- lanthanum scandium sulfide (La₃ScS₄) (Pm3̄m): hybrid DFT (HSE06) longitudinal speed of sound in a polycrystal 5.291 km/s, transverse speed of sound in a polycrystal 2.852 km/s, elastic Debye temperature 330.2 K
- tantalum tungsten nitride (Ta₂WN₃) (Amm2): DFT (PBEsol) longitudinal speed of sound in a polycrystal 6.532 km/s, transverse speed of sound in a polycrystal 3.728 km/s, elastic Debye temperature 564.7 K